DFT results

ωB97M-V/SMD//B3LYP-D4 with no outer waters run on uncharged aqueous species [Ru(C2H3O2)2(OH)(H2O)3], octahedral, doublet, ligand bound by 2 carboxyl O; ligand, in any protonation state: acetate finished: HOMO energy = -8.967 eV, LUMO energy (may be a diffuse state) = -0.318 eV, continuum solvation energy = -125.8 kJ/mol, dipole moment = 5.48 D
ωB97M-V/SMD//B3LYP-D4 with no outer waters run on uncharged aqueous species [Fe(H3SiO4)2(H2O)4], octahedral, quintet, ligand bound by 2 O, protonated at O ×6; ligand, in any protonation state: silicate finished: HOMO energy = -8.097 eV, LUMO energy (may be a diffuse state) = 0.423 eV, continuum solvation energy = -281.9 kJ/mol, dipole moment = 23.31 D
ωB97M-V/SMD//B3LYP-D4 with no outer waters run on aqueous [Ni(C5H7O2)2(H2O)2], octahedral, triplet, ligand bound by 4 carbonyl O; ligand, in any protonation state: acetylacetonate finished: HOMO energy = -8.551 eV, LUMO energy (may be a diffuse state) = 0.737 eV, continuum solvation energy = -85.9 kJ/mol, dipole moment = 1.39 D
ωB97M-V/SMD//B3LYP-D4 with no outer waters run on uncharged aqueous species [Pt(C2H4NO2)(OH)(H2O)], square planar, singlet, ligand bound by 1 amine N and 1 carboxyl O; ligand, in any protonation state: glycinate finished: HOMO energy = -9.021 eV, LUMO energy (may be a diffuse state) = 0.706 eV, continuum solvation energy = -144.1 kJ/mol, dipole moment = 7.96 D
ωB97M-V/SMD//B3LYP-D4 with no outer waters run on monocation [Ce(C7H4O3)(H2O)6]⁺ in water solution, square antiprismatic, doublet, ligand bound by 1 carboxyl O and 1 phenolic O; ligand, in any protonation state: salicylate finished: HOMO energy = -8.029 eV, LUMO energy (may be a diffuse state) = 0.292 eV, continuum solvation energy = -567.2 kJ/mol, dipole moment (about the center of mass) = 32.25 D
ωB97M-V/SMD//B3LYP-D4 with no outer waters run on uncharged aqueous species [Y(C6H4O2)(OH)(H2O)5], dodecahedral, singlet, ligand bound by 2 phenolic O; ligand, in any protonation state: catecholate finished: HOMO energy = -7.131 eV, LUMO energy (may be a diffuse state) = 0.528 eV, continuum solvation energy = -221.5 kJ/mol, dipole moment = 15.72 D
ωB97M-V/SMD//B3LYP-D4 with no outer waters run on uncharged aqueous species [Sc(C4H3O6)(H2O)4], distorted capped trigonal prismatic, singlet, ligand bound by 1 alcohol O and 2 carboxyl O, protonated at alcohol O; ligand, in any protonation state: L-tartrate finished: HOMO energy = -9.285 eV, LUMO energy (may be a diffuse state) = 0.492 eV, continuum solvation energy = -358.7 kJ/mol, dipole moment = 29.69 D
ωB97M-V/SMD//B3LYP-D4 with no outer waters run on aqueous [Y(C2O4)2(H2O)4]⁻ ion, dodecahedral, singlet, ligand bound by 4 carboxyl O; ligand, in any protonation state: oxalate finished: HOMO energy = -9.624 eV, LUMO energy (may be a diffuse state) = 0.583 eV, continuum solvation energy = -546.6 kJ/mol, dipole moment (about the center of mass) = 32.53 D
ωB97M-V/SMD//B3LYP-D4 with no outer waters run on [La(C4H5O6)(H2O)7]²⁺(aq), square antiprismatic, singlet, ligand bound by 1 carboxyl O, protonated at alcohol O ×2 and carboxyl O; ligand, in any protonation state: L-tartrate finished: HOMO energy = -10.324 eV, LUMO energy (may be a diffuse state) = 0.320 eV, continuum solvation energy = -984.3 kJ/mol, dipole moment (about the center of mass) = 14.88 D
ωB97M-V/SMD//B3LYP-D4 with no outer waters run on monocation [Co(H2PO4)2(H2O)4]⁺ in water solution, octahedral, singlet, ligand bound by 2 phosphoryl O, protonated at phosphoryl O ×4; ligand, in any protonation state: phosphate finished: HOMO energy = -11.141 eV, LUMO energy (may be a diffuse state) = -0.919 eV, continuum solvation energy = -424.2 kJ/mol, dipole moment (about the center of mass) = 20.60 D
ωB97M-V/SMD//B3LYP-D4 with no outer waters run on [Rh(NH3)5(H2O)]3+ cation in aqueous media, octahedral, singlet finished: HOMO energy = -11.217 eV, LUMO energy (may be a diffuse state) = 0.305 eV, continuum solvation energy = -1834.8 kJ/mol, dipole moment (about the center of mass) = 2.21 D
ωB97M-V/SMD//B3LYP-D4 with no outer waters run on aqueous [Ga(C10H8N2)(H2O)4]³⁺, octahedral, singlet, ligand bound by 2 ring N; ligand, in any protonation state: 2,2′-bipyridine finished: HOMO energy = -9.630 eV, LUMO energy (may be a diffuse state) = -0.801 eV, continuum solvation energy = -1675.7 kJ/mol, dipole moment (about the center of mass) = 16.16 D
ωB97M-V/SMD//B3LYP-D4 with no outer waters run on monocation [Mn(C2H6O7P2)(H2O)4]⁺ in water solution, octahedral, quintet, ligand bound by 2 phosphoryl O, protonated at alcohol O and phosphoryl O ×2; ligand, in any protonation state: 1-hydroxyethane-1,1-diphosphonate finished: HOMO energy = -10.243 eV, LUMO energy (may be a diffuse state) = -1.869 eV, continuum solvation energy = -506.2 kJ/mol, dipole moment (about the center of mass) = 26.95 D
ωB97M-V/SMD//B3LYP-D4 with no outer waters run on aqueous [Sn(C2H6O7P2)(OH)(H2O)]⁻ ion, distorted seesaw, singlet, ligand bound by 2 phosphoryl O, protonated at alcohol O and phosphoryl O ×2; ligand, in any protonation state: 1-hydroxyethane-1,1-diphosphonate finished: HOMO energy = -9.432 eV, LUMO energy (may be a diffuse state) = 0.799 eV, continuum solvation energy = -332.6 kJ/mol, dipole moment (about the center of mass) = 18.20 D